Simulation summary

gaseous MoCl(CO)2⁻, triplet, anion of: dicarbonylchloromolybdenum by ωB97X-D3(BJ) → Hirshfeld charge of the molybdenum atom 0.18 e, Hirshfeld charge of the chlorine atom -0.45 e, q_Hirshfeld per CO ligand -0.37 e, Hirshfeld Nα − Nβ for the Mo atom 1.83, Hirshfeld Nα − Nβ for the Cl atom 0.02, Hirshfeld spin density on each carbonyl ligand 0.08
gaseous MoPhCl5⁻, doublet, anion of: pentachloro(phenyl)molybdenum by ωB97X-D3(BJ) → Hirshfeld charge of the molybdenum atom 0.63 e, Hirshfeld charge on the phenyl ligand -0.39 e, min. signed Hirshfeld charge on one Cl atom -0.31 e, max. Hirshfeld charge on one Cl atom -0.20 e, Hirshfeld Nα − Nβ for the Mo atom 0.84, Hirshfeld spin population on the phenyl ligand 0.01